Calculated properties

Crystal & Symmetry & System & Theory & Remark & Result \\
\hline
SiO$_2$ & #12 & Mg-on-Si substitution (site 1 of 2), 1 of 12 replaced & TM & doubtful: it includes the strain energy of another functional's geometry & substitutional energy 6.6 eV \\
palmierite-type Ba$_3$Nb$_2$O$_8$ & - & S-on-O substitution (5-fold site), 12.5% S-doped & PBEsol & - & computed widest band gap in the vicinity of the Fermi level 3.717 eV; computed E$_{LUMO}$ − E$_{HOMO}$ 3.717 eV \\
CuBSe2 & C2/m & Bi substituting for Se (4-fold site), 1 in 16 & PBEsol & - & substitutional energy 1.6 eV \\
BaAu3Ga2 & P6/mmm & - & PBEsol & doubtful: it relaxed to a cell whose proportions differ from the given one's by over 8% & V/N 21 Å3/atom \\
Ca$_2$AsH & #129 & (1 0 0) slab, 10.9 Å thin film & r²SCAN+D3(BJ) & - & surface energy σ 0.8 J m-2 \\
Zn$_5$SSe$_3$Te & #160 & (11$\bar{2}$0) slab, 6.0 Å thin film & r²SCAN & - & surface energy σ 0.4 J m-2 \\
HfNi$_2$Te$_3$ & #12 & (0 0 1) slab, 21.3 Å thin film & r²SCAN+rVV10 & - & average DOS within approximately ±0.2 eV of the Fermi level 0.788 states/eV per atom \\
RhPt2Al4 & R-3m & - & PBEsol & - & V/N 15 Å3/atom \\
CaMg$_3$ & #194 & (0001) slab, 10.6 Å thin film & PBEsol & - & surface energy σ 0.6 J m-2 \\
Ba2Pt & R-3m & (11-20) surface, 11.3 Å film & r²SCAN & - & surface energy σ 0.5 J m-2 \\
ScInS2 & R-3m & - & LAK & - & effective mass of electrons 0.85 mₑ \\
InGa$_3$P$_3$Sb & #6 & Pb-on-In substitution, 1 of 4 replaced & LDA & doubtful & substitutional energy 1.1 eV \\
MgZn$_6$O$_7$ & #146 & - & HSE06 & - & computed widest band gap in the vicinity of the Fermi level 2.767 eV; computed E$_{LUMO}$ − E$_{HOMO}$ 2.767 eV \\
CoPt$_3$Ni$_2$Al$_5$Cd & #12 & closely spaced impurity pair & PBEsol+DMFT & not the ground state & largest long-lived d-shell local moment in the paramagnetic state 0.817 Bohr magnetons; largest instantaneous d-shell magnetic moment 1.491 Bohr magnetons \\
ZrS$_2$ & #186 & Sb-on-Zr substitution, 1 of 8 replaced & rVV10 & - & substitutional energy 4.7 eV \\
TaW$_6$Mo & #123 & Zr-on-Ta substitution, 1 of 4 replaced & r²SCAN+SOC & - & average DOS within approximately ±0.4 eV of the Fermi level 0.373 states/eV per atom \\